PBE0-D3(BJ)//ωB97X-D3(BJ) predicts that the gas-phase ion-pair formation e⁻ + HfCl4(SMe2) → HfCl4⁻ + Me2S⁺ + e⁻ (remark: not checked against measurements) has a thermochemical threshold E_th(0 K) of 8.12 eV.
ωB97M-V//ωB97X-D3(BJ) gives the gas-phase ion-pair formation e⁻ + SnH3(NHMe) → SnH3⁻ + NHMe⁺ (rearranged) + e⁻ (remark: not checked against measurements) a thermochemical threshold E_th(0 K) of 6.87 eV.
CCSD(T)//ωB97X-D3(BJ) gives electron-impact cracking of PBr3 gas to PBr2⁺ + Br + 2e⁻ (remark: not checked against measurements) a thermochemical threshold E_th(0 K) of 10.92 eV.
PBE0-D3(BJ)//ωB97X-D3(BJ) gives the gas-phase ion-pair formation e⁻ + ZrCl3(OSiMe3) → ZrCl2(OSiMe3)⁺ (rearranged) + Cl⁻ + e⁻ (remark: not checked against measurements) a thermochemical threshold E_th(0 K) of 8.07 eV.